Calculated properties

DFT-r2SCAN predicts that the La-Y pair (La_Zr–Y_Hf) in ordered Hf₀.₅Zr₀.₅O₂ (space group Pc) (polar orthorhombic phase, Hf and Zr in alternate (001) planes, charge 0) (remark: such values missed their lab check) has an initial-state O 1s binding-energy shift from the perfect crystal (one atom 1.3 Å from the defect's centre) of -0.43 eV, an initial-state O 1s binding-energy shift from the perfect crystal (one atom 1.6 Å from the defect's centre) of 0.14 eV, an initial-state O 1s binding-energy shift from the perfect crystal (one atom 2.6 Å from the defect's centre) of -0.35 eV, an initial-state O 1s binding-energy shift from the perfect crystal (one atom 2.8 Å from the defect's centre) of -0.24 eV, an initial-state O 1s binding-energy shift from the perfect crystal (one atom 2.9 Å from the defect's centre) of -0.19 eV and an initial-state O 1s binding-energy shift from the perfect crystal (one atom 3.0 Å from the defect's centre) of -0.20 eV.
DFT-r2SCAN predicts that the Sr-F pair (Sr_Hf–Fᵢ) in monoclinic HfO₂ (charge -3) (remark: such values missed their lab check) has an initial-state O 1s binding-energy shift from the perfect crystal (one atom 3.0 Å from the defect's centre, the higher in value of 2 sorts there) of -0.43 eV, an initial-state O 1s binding-energy shift from the perfect crystal (one atom 3.2 Å from the defect's centre) of -0.95 eV, an initial-state O 1s binding-energy shift from the perfect crystal (one atom 3.3 Å from the defect's centre) of -0.63 eV, an initial-state O 1s binding-energy shift from the perfect crystal (one atom 3.4 Å from the defect's centre) of -0.88 eV, an initial-state O 1s binding-energy shift from the perfect crystal (one atom 3.6 Å from the defect's centre) of -0.73 eV and an initial-state O 1s binding-energy shift from the perfect crystal (one atom 3.7 Å from the defect's centre) of -0.98 eV.
DFT-r2SCAN predicts that the Cl-Ge pair (Cl_O–Ge_Zr) in m-ZrO₂ (charge -1, on the O site with 3 Zr at 2.05 to 2.16 Å) (remark: such values missed their lab check) has an initial-state O 1s binding-energy shift from the perfect crystal (one atom 3.3 Å from the defect's centre) of -0.07 eV, an initial-state O 1s binding-energy shift from the perfect crystal (one atom 3.6 Å from the defect's centre, the lower in value of 2 sorts there) of -0.31 eV, an initial-state O 1s binding-energy shift from the perfect crystal (one atom 3.6 Å from the defect's centre, the higher in value of 2 sorts there) of -0.21 eV, an initial-state O 1s binding-energy shift from the perfect crystal (mean over 2 atoms 3.9 Å from the defect's centre) of -0.17 eV, an initial-state O 1s binding-energy shift from the perfect crystal (one atom 4.9 Å from the defect's centre) of -0.27 eV and an initial-state O 1s binding-energy shift from the perfect crystal (one atom 5.0 Å from the defect's centre) of -0.29 eV.
DFT-r2SCAN predicts that the Ga-Sb pair (Ga_Ge–Sb_Ge) in rutile GeO₂ (space group P4₂/mnm) (charge 0) (remark: such values missed their lab check) has an initial-state O 1s binding-energy shift from the perfect crystal (mean over 2 atoms 1.3 Å from the defect's centre) of -0.06 eV, an initial-state O 1s binding-energy shift from the perfect crystal (mean over 2 atoms 2.4 Å from the defect's centre) of -0.44 eV, an initial-state O 1s binding-energy shift from the perfect crystal (mean over 2 atoms 2.5 Å from the defect's centre) of 0.40 eV, an initial-state O 1s binding-energy shift from the perfect crystal (mean over 2 atoms 3.2 Å from the defect's centre, the lower in value of 2 sorts there) of -0.55 eV, an initial-state O 1s binding-energy shift from the perfect crystal (mean over 2 atoms 3.2 Å from the defect's centre, the higher in value of 2 sorts there) of 0.42 eV and an initial-state O 1s binding-energy shift from the perfect crystal (mean over 2 atoms 3.7 Å from the defect's centre) of 0.04 eV.
DFT-r2SCAN gives In on Ga's site next to In on Ga's site in beta-Ga2O3 (space group C2/m) (charge 0, on the Ga site with 6 O at 1.94 to 2.07 Å) (remark: such values missed their lab check) an initial-state O 1s binding-energy shift from the perfect crystal (mean over 2 atoms 1.5 Å from the defect's centre) of -0.07 eV, an initial-state O 1s binding-energy shift from the perfect crystal (mean over 2 atoms 2.5 Å from the defect's centre) of -0.06 eV, an initial-state O 1s binding-energy shift from the perfect crystal (mean over 2 atoms 2.6 Å from the defect's centre) of -0.05 eV, an initial-state O 1s binding-energy shift from the perfect crystal (mean over 4 atoms 3.4 Å from the defect's centre) of -0.12 eV, an initial-state O 1s binding-energy shift from the perfect crystal (mean over 2 atoms 3.7 Å from the defect's centre) of 0.09 eV and an initial-state O 1s binding-energy shift from the perfect crystal (mean over 2 atoms 4.7 Å from the defect's centre) of 0.17 eV.
DFT-r2SCAN predicts that Hf on La's site next to Zr on La's site in hexagonal La2O3 (space group P-3m1) (charge +2, on the O site with 4 La at 2.37 to 2.45 Å) (remark: such values missed their lab check) has an initial-state O 1s binding-energy shift from the perfect crystal (one atom 1.3 Å from the defect's centre) of 0.37 eV, an initial-state O 1s binding-energy shift from the perfect crystal (one atom 1.8 Å from the defect's centre) of 0.53 eV, an initial-state O 1s binding-energy shift from the perfect crystal (mean over 2 atoms 2.6 Å from the defect's centre) of 0.36 eV, an initial-state O 1s binding-energy shift from the perfect crystal (mean over 2 atoms 3.1 Å from the defect's centre) of 0.59 eV, an initial-state O 1s binding-energy shift from the perfect crystal (one atom 3.5 Å from the defect's centre) of -0.07 eV and an initial-state O 1s binding-energy shift from the perfect crystal (mean over 2 atoms 3.9 Å from the defect's centre) of 0.49 eV.
DFT-r2SCAN predicts that the Ca-vacancy pair (Ca_Al–V_Al) in corundum (Al₂O₃) (charge -2) (remark: such values missed their lab check) has an initial-state O 1s binding-energy shift from the perfect crystal (one atom 1.1 Å from the defect's centre) of -1.61 eV, an initial-state O 1s binding-energy shift from the perfect crystal (one atom 1.9 Å from the defect's centre) of -1.02 eV, an initial-state O 1s binding-energy shift from the perfect crystal (one atom 2.1 Å from the defect's centre) of -1.17 eV, an initial-state O 1s binding-energy shift from the perfect crystal (one atom 2.2 Å from the defect's centre) of -0.90 eV, an initial-state O 1s binding-energy shift from the perfect crystal (one atom 2.4 Å from the defect's centre) of -1.14 eV and an initial-state O 1s binding-energy shift from the perfect crystal (one atom 2.7 Å from the defect's centre, the lower in value of 2 sorts there) of -1.42 eV.